α-quartz SiO2(0001) with 9.7 geminal silanols per nm², reaction O-H* + HfCl4 → O-HfCl3* + HCl (first ligand exchange), cell cross-section 1.44 nm² parallel to the surface by ωB97M-V//r2SCAN+rVV10 (remark: not checked against measurements) → adsorption energy prior to reaction, negative for binding -1.33 eV, E(separated products) − E(separated reactants) -0.43 eV, E_rxn at the most stable site found (separated products vs. separated reactants) -0.76 eV, energy of the adsorbed products relative to the separated reactants, before desorption -0.87 eV, E_des of the gaseous product 0.45 eV
a-InGaZnO4 obtained at a quenching rate of 3 K ps⁻¹, O atom (bonded to 1 In, 1 Ga and 2 Zn; 3.95 Å from the defect) at an O vacancy (charge +2; the missing O was bonded to 2 In, 1 Ga and 1 Zn; nearest metals Zn at 2.0 Å, In at 2.4 Å, Ga at 2.6 Å, In at 2.8 Å and Zn at 3.2 Å) by r2SCAN meta-GGA (remark: such values missed their lab check; a learned potential made the glass) → ¹⁷O quadrupole coupling C_Q (eQV_zz/h) -2.73 MHz, quadrupolar asymmetry 0.77
hydroxylated β-Ga2O3(010), with 5.8 terminal OH and 5.8 bridging OH per nm², after replacing 11.6 OH per nm² by Cl, reaction OH(surface) + HCl(g) → Cl(surface) + H2O(g), 1.37 nm² cell by HSE06//r2SCAN+rVV10 (remark: not checked against measurements; a rebuilt layer, which a real surface needn't reach) → mean energy of reaction for building up this coverage from zero -0.03 eV, average reaction energy from 8.7 per nm² to this coverage 0.36 eV
zinc-blende SiGe (F-43m), interstitial Ni, an ordered alloy, charge 0, atom: Si with 1 Ni at 2.30 Å and 4 Ge at 2.39 to 2.46 Å, 2.3 Å from the defect by PBEsol ΔSCF on r2SCAN geometries (remark: such values missed their lab check; one k-point can split like atoms by about 0.3 eV; the frozen core may make Si's shifts 10 to 20% too large) → Si 2p core-level shift relative to the perfect crystal -0.05 eV
a-HfO2, one Ar atom, most favorable site in one cell, center to nearest glass atom 0.94 Å before insertion, shortest contact after insertion 2.66 Å for Ar–O by r2SCAN on r2SCAN+rVV10 geometries (remark: not checked against measurements; a learned potential made the glass; bonds of the glass change) → solution energy E_sol (gas-phase reference, negative = bound) 2.48 eV
4H-SiC:B (P63mc, [B] = 1.3×10²¹ cm⁻³, 2.78% of C sites), periodically repeated neutral dopants, k site coordinated by 4 Si, r2SCAN lattice constants of the pristine host, site symmetry 3m, no SOC by r2SCAN meta-GGA (remark: not checked against measurements; another form is close in energy, and other methods may prefer it; its carriers are neither clearly free nor bound; the valence band edge is ill-defined) → computed average majority-spin in-gap impurity band energy relative to the VBM 0.07 eV, computed E_bottom(in-gap impurity band, majority spin) − EV -0.29 eV, computed top of the majority-spin in-gap impurity band relative to the VBM 0.29 eV, filling fraction of the dopant-induced majority-spin band in the gap 77 %, dopant (B) contribution to the spin-majority defect band in the gap 17 %, degree of localisation of the majority-spin in-gap impurity band on the atoms neighbouring B 16 %
baddeleyite (ZrO2), V_O–V_O center, charge +1, spin 1/2, on the O site with 4 Zr at a mean 2.21 Å and the O site with 3 Zr at a mean 2.09 Å, about C1 symmetry, nucleus: O with 3 Zr at 2.06 to 2.12 Å, 3.63 Å from the atom with the most spin by r2SCAN on HSE06 geometries (remark: in a test radical the isotropic part was over 25% off the all-electron value) → isotropic hyperfine parameter a for ¹⁷O -8.96 MHz, ¹⁷O anisotropic hfi parameter (A∥ − a)/2 -3.01 MHz
hexagonal SiC (4H, P6₃mc) containing 3.8×10²⁰ Sn atoms/cm³ in place of 0.781% of the C atoms, ordered neutral h-site dopants, 4 Si neighbors, undoped-host lattice (r2SCAN), site sym. 3m, w/o SOC by r2SCAN meta-GGA (remark: not checked against measurements; another form is close in energy, and other methods may prefer it) → computed mean energy of the Sn p level in the gap (above the valence band edge) 0.71 eV, computed bottom of the Sn p level in the gap (above the valence band edge) 0.51 eV, computed top of the Sn p level in the gap (above the valence band edge) 1.03 eV, electron occupancy of the Sn p-derived defect level in the gap 100 %, share on Sn of the Sn p level in the gap 32 %
amorphous InGaZnO_x (In/Ga/Zn molar ratio 5/1/3), O atom (bonded to 4 In; 3.72 Å from the defect) at an O vacancy (charge 0; the missing O was bonded to 2 In, 1 Ga and 1 Zn; nearest metals In at 1.6 Å, In at 2.0 Å, Zn at 2.5 Å, Ga at 2.8 Å and Zn at 3.6 Å) by HSE06 on r2SCAN geometries (remark: such values missed their lab check; a learned potential made the glass; the sign means little, as η is near 1) → ¹⁷O quadrupole coupling C_Q (eQV_zz/h) -2.54 MHz
Al(CH3CH(CH2)CH3) adspecies on the (110) surface of Al/Rh-terminated RhAl by r2SCAN+rVV10//rev-vdW-DF2 (remark: the same calculation in rev-vdW-DF2 missed its lab check) → formation energy, ΔE_form, using solid Al, CH4 gas and H2 gas as references 1.05 eV
an adlayer of atomic Br on N-terminated ε-TaN(10-11), 1.12 nm² cell by rev-vdW-DF2 (remark: not checked against measurements) → adlayer formation energy per adsorbate at 7.1/nm², with gas-phase Br2 as the reference state -2.38 eV, adlayer formation energy per adsorbate at 8.0/nm², with gas-phase Br2 as the reference state -2.13 eV
α-Al2O3 (R-3c), In on Al's site, neutral, 1e20 defects/cm³ by HSE06 (partly with r2SCAN force constants) + T-matrix and Boltzmann transport (remark: the same calculation in r2SCAN missed its lab check) → avg. phonon-defect relaxation rate 1/τ_def (f = 2 THz) 1.3 ns⁻¹, avg. phonon-defect relaxation rate 1/τ_def (f = 3 THz) 14 ns⁻¹, avg. phonon-defect relaxation rate 1/τ_def (f = 4 THz) 200 ns⁻¹, avg. phonon-defect relaxation rate 1/τ_def (f = 6 THz) 120 ns⁻¹, avg. phonon-defect relaxation rate 1/τ_def (f = 8 THz) 92 ns⁻¹, avg. phonon-defect relaxation rate 1/τ_def (f = 12 THz) 110 ns⁻¹